Simulation summary

Task: estimate the r²SCAN result for a nearest-neighbor S_N–V_Ga pair in GaN (charge -1, C1 but nearly Cs symmetry, local vibrational mode: the 2nd highest of 4, in a phonon gap) (remark: its lab check passed, but had no case like this).
Answer: isotopic shift of the harmonic frequency on replacing the defect's ³²S with ³⁴S -5.1 cm-1